Simulation summary

bare Cu(111), surface Cu atom (bonded to 9 Cu, and to N of the adsorbate; 0.2 Å above the adsorbate-free surface's top heavy atom) beside intact adsorbed HNEtMe, coverage 1.14 per nm² | r2SCAN ΔSCF on r2SCAN+rVV10 geometries (remark: its lab check passed, but had no case like this) | binding energy of the Cu 2p3/2 photoemission line (zero at the Fermi level, calibrated using one measured line): 932.48 eV | EB(Cu 2p3/2) − EB(substrate Cu 2p3/2): -0.32 eV | initial-state Cu 2p3/2 chemical shift referenced to the substrate signal: -0.25 eV | Cu 2p3/2 final-state shift vs. the substrate line: -0.07 eV